{"formula": "Y₆CuBi₂", "sg": "P31m", "case": "neutral interstitial bismuth (Biᵢ), supercell of 27 atoms", "xc": "r2SCAN", "remark": "doubtful: two programs disagree under PBEsol", "DOS within ~0.4 eV of E_F [states/eV per atom]": 0.758, "net spin magnetisation per cell [Bohr magnetons]": 10.66, "max. atomic spin moment m_s [Bohr magnetons]": 0.477}
{"formula": "Pd8As2P", "sg": "P-1", "case": "neutral Pd vacancy (11-fold site), 33-atom cell", "xc": "HSE06", "DOS within ~0.4 eV of E_F [states/eV per atom]": 0.263}
{"formula": "BaNi₂Ge", "sg": "P6₃/mmc", "xc": "r2SCAN+SOC", "DOS within ~0.4 eV of E_F [states/eV per atom]": 0.666}
{"formula": "Ru₃Pd₂Ni₃Ge₈", "sg": "Pm", "case": "neutral interstitial ruthenium (Ruᵢ), supercell of 32 atoms", "xc": "PBEsol", "DOS within ~0.4 eV of E_F [states/eV per atom]": 0.384}